Simulation summary

Calculations on FeSi2 (iron disilicide) (P4/mmm) with optB88-vdW yield a density of states within about 0.4 eV of the Fermi level of 0.424 states/eV per atom. Calculations on the (010) surface of Ti3Cu2Al4 (C2/m) (6.4 Å film) with HSE06 yield a density of states within about 0.2 eV of the Fermi level of 0.555 states/eV per atom.